Task: estimate the HSE06 result for a B vacancy paired with Mg incorporated on the B sublattice in cubic BN (charge -1, spin 1/2, about C1 symmetry, nucleus: N with 4 B at 1.55 to 1.58 Å, 2.42 Å from the atom with the most spin) (remark: the ground state is unsure).
Answer: isotropic ¹⁴N hyperfine coupling a 6.83 MHz, axial ¹⁴N hyperfine coupling b (A∥ = a + 2b) 2.45 MHz, quadrupole coupling eQVzz/h of ¹⁴N 0.18 MHz, field-gradient asymmetry η 0.20, net spin on the atom (in its Voronoi cell) 0.038 electrons and net s spin on the atom (in its PAW sphere) 0.003 electrons

Task: estimate the DD-PBE0 on HSE06 geometries result for a Ga vacancy paired with Be incorporated on the Ga sublattice in GaN (charge -2, spin 1, about C1 symmetry, nucleus: N with 1 Be at 1.76 Å and 2 Ga at 1.92 to 1.93 Å, with the most spin).
Answer: isotropic ¹⁴N hyperfine coupling a 14.7 MHz, axial ¹⁴N hyperfine coupling b (A∥ = a + 2b) 19.4 MHz, quadrupole coupling eQVzz/h of ¹⁴N 4.32 MHz and net spin on the atom (in its Voronoi cell) 0.851 electrons

Q: What does PBEsol on HSE06 geometries give for Ag incorporated on the Al sublattice in AlN (charge 0, spin 1, about C1 symmetry, nucleus: N with 3 Al at 1.88 Å and 1 Ag at 2.17 Å, 3.42 Å from the atom with the most spin)?
A: The isotropic ¹⁴N hyperfine coupling a is 7.75 MHz, the axial ¹⁴N hyperfine coupling b (A∥ = a + 2b) is 8.17 MHz, the quadrupole coupling eQVzz/h of ¹⁴N is 3.22 MHz and the net spin on the atom (in its Voronoi cell) is 0.360 electrons.

Task: estimate the PBEsol on HSE06 geometries result for Ir incorporated on the Si sublattice in β-Si₃N₄ (P6₃/m, no. 176) (charge 0, spin 1/2, about Cs symmetry, nucleus: N with 2 Si at 1.71 Å and 1 Ir at 1.86 Å, 1.86 Å from the atom with the most spin).
Answer: isotropic ¹⁴N hyperfine coupling a 9.74 MHz, axial ¹⁴N hyperfine coupling b (A∥ = a + 2b) 4.51 MHz, quadrupole coupling eQVzz/h of ¹⁴N 0.61 MHz and net spin on the atom (in its Voronoi cell) 0.080 electrons